First-principles data

At the r2SCAN level, an isolated V impurity in Ta3W (space group Immm) shows a solution energy of V on the Ta site of 0.16 eV, a solution energy of V on the Ta site at saturation of 0.42 eV, a relaxation volume of V on the Ta site of -4.0 Å³ and a V–vacancy binding energy for V on the Ta site of -0.05 eV.